## Hf0.56Al0.35Si0.09OxNy glass (N/(N+O) = 0.3)
r2SCAN+rVV10 results
remark: a learned potential made the glass; this method failed its lab check; its conductivities tend to be low
Allen–Feldman thermal conductivity κAF at T = 100 K: 0.359 W/m·K
Allen–Feldman thermal conductivity κAF at T = 150 K: 0.515 W/m·K
Allen–Feldman thermal conductivity κAF at T = 200 K: 0.641 W/m·K
Allen–Feldman thermal conductivity κAF at T = 250 K: 0.737 W/m·K
Allen–Feldman thermal conductivity κAF at T = 400 K: 0.901 W/m·K
Allen–Feldman thermal conductivity κAF at T = 500 K: 0.954 W/m·K

## Sn0.34Ga0.33In0.33O1.67 glass
r2SCAN+rVV10 results
remark: a learned potential made the glass; this method failed its lab check; its conductivities tend to be low
Allen–Feldman thermal conductivity κAF at T = 100 K: 0.438 W/m·K
Allen–Feldman thermal conductivity κAF at T = 150 K: 0.580 W/m·K
Allen–Feldman thermal conductivity κAF at T = 200 K: 0.679 W/m·K
Allen–Feldman thermal conductivity κAF at T = 250 K: 0.749 W/m·K
Allen–Feldman thermal conductivity κAF at T = 400 K: 0.858 W/m·K
Allen–Feldman thermal conductivity κAF at T = 500 K: 0.891 W/m·K

## amorphous Si85N15 at 2.255 g/cm³
r2SCAN+rVV10 results
remark: a learned potential made the glass; this method failed its lab check; its conductivities tend to be low
Allen–Feldman thermal conductivity κAF at T = 600 K: 0.803 W/m·K

## Al0.61Mg0.17P0.14Si0.08O1.595 glass
r2SCAN+rVV10 results
remark: a learned potential made the glass; this method failed its lab check; its conductivities tend to be low
Allen–Feldman thermal conductivity κAF at T = 600 K: 1.47 W/m·K

## Sn0.68Ga0.14Al0.09In0.09O1.84 glass
r2SCAN+rVV10 results
remark: a learned potential made the glass; this method failed its lab check; its conductivities tend to be low
Allen–Feldman thermal conductivity κAF at T = 600 K: 0.947 W/m·K

## Zn0.53Sn0.47O1.47 glass
r2SCAN+rVV10 results
remark: a learned potential made the glass; this method failed its lab check; its conductivities tend to be low
Allen–Feldman thermal conductivity κAF at T = 100 K: 0.453 W/m·K
Allen–Feldman thermal conductivity κAF at T = 150 K: 0.600 W/m·K
Allen–Feldman thermal conductivity κAF at T = 200 K: 0.701 W/m·K
Allen–Feldman thermal conductivity κAF at T = 250 K: 0.770 W/m·K
Allen–Feldman thermal conductivity κAF at T = 400 K: 0.878 W/m·K
Allen–Feldman thermal conductivity κAF at T = 500 K: 0.910 W/m·K

## Si49Te51 glass
r2SCAN+rVV10 results
remark: a learned potential made the glass; this method failed its lab check; its conductivities tend to be low
Allen–Feldman thermal conductivity κAF at T = 600 K: 0.139 W/m·K

## Zr0.66Sc0.22Al0.06Nb0.06O1.89 glass
r2SCAN+rVV10 results
remark: a learned potential made the glass; this method failed its lab check; its conductivities tend to be low
Allen–Feldman thermal conductivity κAF at T = 100 K: 0.515 W/m·K
Allen–Feldman thermal conductivity κAF at T = 150 K: 0.748 W/m·K
Allen–Feldman thermal conductivity κAF at T = 200 K: 0.915 W/m·K
Allen–Feldman thermal conductivity κAF at T = 250 K: 1.03 W/m·K
Allen–Feldman thermal conductivity κAF at T = 400 K: 1.21 W/m·K
Allen–Feldman thermal conductivity κAF at T = 500 K: 1.27 W/m·K

## As6Se79Si15 glass
r2SCAN+rVV10 results
remark: a learned potential made the glass; this method failed its lab check; its conductivities tend to be low
Allen–Feldman thermal conductivity κAF at T = 100 K: 0.113 W/m·K
Allen–Feldman thermal conductivity κAF at T = 150 K: 0.119 W/m·K
Allen–Feldman thermal conductivity κAF at T = 200 K: 0.122 W/m·K
Allen–Feldman thermal conductivity κAF at T = 250 K: 0.124 W/m·K
Allen–Feldman thermal conductivity κAF at T = 400 K: 0.126 W/m·K
Allen–Feldman thermal conductivity κAF at T = 500 K: 0.127 W/m·K

## Ge0.2As0.5Se0.3 glass
r2SCAN+rVV10 results
remark: a learned potential made the glass; this method failed its lab check; its conductivities tend to be low
Allen–Feldman thermal conductivity κAF at T = 100 K: 0.150 W/m·K
Allen–Feldman thermal conductivity κAF at T = 150 K: 0.161 W/m·K
Allen–Feldman thermal conductivity κAF at T = 200 K: 0.166 W/m·K
Allen–Feldman thermal conductivity κAF at T = 250 K: 0.168 W/m·K
Allen–Feldman thermal conductivity κAF at T = 400 K: 0.171 W/m·K
Allen–Feldman thermal conductivity κAF at T = 500 K: 0.172 W/m·K

## Si0.59Ca0.18P0.17Al0.06O1.875 glass
r2SCAN+rVV10 results
remark: a learned potential made the glass; this method failed its lab check; its conductivities tend to be low
Allen–Feldman thermal conductivity κAF at T = 100 K: 0.410 W/m·K
Allen–Feldman thermal conductivity κAF at T = 150 K: 0.555 W/m·K
Allen–Feldman thermal conductivity κAF at T = 200 K: 0.655 W/m·K
Allen–Feldman thermal conductivity κAF at T = 250 K: 0.726 W/m·K
Allen–Feldman thermal conductivity κAF at T = 400 K: 0.855 W/m·K
Allen–Feldman thermal conductivity κAF at T = 500 K: 0.903 W/m·K

## Hf0.61Ti0.39O2 glass
r2SCAN+rVV10 results
remark: a learned potential made the glass; this method failed its lab check; its conductivities tend to be low
Allen–Feldman thermal conductivity κAF at T = 600 K: 1.07 W/m·K

## Nb0.67Ti0.2Pb0.13O2.205 glass
r2SCAN+rVV10 results
remark: a learned potential made the glass; this method failed its lab check; its conductivities tend to be low
Allen–Feldman thermal conductivity κAF at T = 600 K: 0.852 W/m·K

## amorphous B42Si30N19O9 at 2.638 g/cm³
r2SCAN+rVV10 results
remark: a learned potential made the glass; this method failed its lab check; its conductivities tend to be low
Allen–Feldman thermal conductivity κAF at T = 600 K: 1.21 W/m·K

## Si0.65N0.35 glass (2.403 g/cm3)
r2SCAN+rVV10 results
remark: a learned potential made the glass; this method failed its lab check; its conductivities tend to be low
Allen–Feldman thermal conductivity κAF at T = 100 K: 0.422 W/m·K
Allen–Feldman thermal conductivity κAF at T = 150 K: 0.606 W/m·K
Allen–Feldman thermal conductivity κAF at T = 200 K: 0.724 W/m·K
Allen–Feldman thermal conductivity κAF at T = 250 K: 0.800 W/m·K
Allen–Feldman thermal conductivity κAF at T = 400 K: 0.913 W/m·K
Allen–Feldman thermal conductivity κAF at T = 500 K: 0.946 W/m·K

## glassy Bi2O3-ZrO2-Ta2O5 (37.4 mol% ZrO2 and 17.9 mol% Ta2O5, balance Bi2O3)
r2SCAN+rVV10 results
remark: a learned potential made the glass; this method failed its lab check; its conductivities tend to be low
Allen–Feldman thermal conductivity κAF at T = 600 K: 0.693 W/m·K

## amorphous In28Zn28Ga26Al18 oxide
r2SCAN+rVV10 results
remark: a learned potential made the glass; this method failed its lab check; its conductivities tend to be low
Allen–Feldman thermal conductivity κAF at T = 100 K: 0.434 W/m·K
Allen–Feldman thermal conductivity κAF at T = 150 K: 0.574 W/m·K
Allen–Feldman thermal conductivity κAF at T = 200 K: 0.669 W/m·K
Allen–Feldman thermal conductivity κAF at T = 250 K: 0.736 W/m·K
Allen–Feldman thermal conductivity κAF at T = 400 K: 0.841 W/m·K
Allen–Feldman thermal conductivity κAF at T = 500 K: 0.873 W/m·K

## Ge31Se19Te50 glass
r2SCAN+rVV10 results
remark: a learned potential made the glass; this method failed its lab check; its conductivities tend to be low
Allen–Feldman thermal conductivity κAF at T = 600 K: 0.131 W/m·K

## Hf0.71Al0.29OxNy glass (N/(N+O) = 0.1)
r2SCAN+rVV10 results
remark: a learned potential made the glass; this method failed its lab check; its conductivities tend to be low
Allen–Feldman thermal conductivity κAF at T = 100 K: 0.380 W/m·K
Allen–Feldman thermal conductivity κAF at T = 150 K: 0.546 W/m·K
Allen–Feldman thermal conductivity κAF at T = 200 K: 0.681 W/m·K
Allen–Feldman thermal conductivity κAF at T = 250 K: 0.783 W/m·K
Allen–Feldman thermal conductivity κAF at T = 400 K: 0.954 W/m·K
Allen–Feldman thermal conductivity κAF at T = 500 K: 1.01 W/m·K

## amorphous La50Al40Hf10 oxynitride with 31% N
r2SCAN+rVV10 results
remark: a learned potential made the glass; this method failed its lab check; its conductivities tend to be low
Allen–Feldman thermal conductivity κAF at T = 100 K: 0.373 W/m·K
Allen–Feldman thermal conductivity κAF at T = 150 K: 0.513 W/m·K
Allen–Feldman thermal conductivity κAF at T = 200 K: 0.615 W/m·K
Allen–Feldman thermal conductivity κAF at T = 250 K: 0.687 W/m·K
Allen–Feldman thermal conductivity κAF at T = 400 K: 0.800 W/m·K
Allen–Feldman thermal conductivity κAF at T = 500 K: 0.835 W/m·K

## Si0.58Ge0.3Zr0.12O2 glass
r2SCAN+rVV10 results
remark: a learned potential made the glass; the cells have voids; this method failed its lab check; its conductivities tend to be low
Allen–Feldman thermal conductivity κAF at T = 600 K: 0.789 W/m·K

## amorphous Ag25Ge9Te66
r2SCAN+rVV10 results
remark: a learned potential made the glass; this method failed its lab check; its conductivities tend to be low
Allen–Feldman thermal conductivity κAF at T = 100 K: 0.160 W/m·K
Allen–Feldman thermal conductivity κAF at T = 150 K: 0.166 W/m·K
Allen–Feldman thermal conductivity κAF at T = 200 K: 0.168 W/m·K
Allen–Feldman thermal conductivity κAF at T = 250 K: 0.169 W/m·K
Allen–Feldman thermal conductivity κAF at T = 400 K: 0.171 W/m·K
Allen–Feldman thermal conductivity κAF at T = 500 K: 0.171 W/m·K

## amorphous Sb36Ge24Te26S14
r2SCAN+rVV10 results
remark: a learned potential made the glass; this method failed its lab check; its conductivities tend to be low
Allen–Feldman thermal conductivity κAF at T = 100 K: 0.147 W/m·K
Allen–Feldman thermal conductivity κAF at T = 150 K: 0.154 W/m·K
Allen–Feldman thermal conductivity κAF at T = 200 K: 0.156 W/m·K
Allen–Feldman thermal conductivity κAF at T = 250 K: 0.158 W/m·K
Allen–Feldman thermal conductivity κAF at T = 400 K: 0.159 W/m·K
Allen–Feldman thermal conductivity κAF at T = 500 K: 0.159 W/m·K

## Ta0.74Bi0.14Ti0.12O2.3 glass
r2SCAN+rVV10 results
remark: a learned potential made the glass; this method failed its lab check; its conductivities tend to be low
Allen–Feldman thermal conductivity κAF at T = 100 K: 0.347 W/m·K
Allen–Feldman thermal conductivity κAF at T = 150 K: 0.473 W/m·K
Allen–Feldman thermal conductivity κAF at T = 200 K: 0.566 W/m·K
Allen–Feldman thermal conductivity κAF at T = 250 K: 0.635 W/m·K
Allen–Feldman thermal conductivity κAF at T = 400 K: 0.754 W/m·K
Allen–Feldman thermal conductivity κAF at T = 500 K: 0.793 W/m·K